Calculated properties

Ni6AuZnN2 (space group Fm-3m)
functional: r2SCAN
shear modulus G: 65.1 GPa
E: 178 GPa
ν: 0.37
theoretical density: 10 g/cm^3
bulk modulus under hydrostatic loading: 223 GPa
universal elastic anisotropy (A$_{U}$): 0.65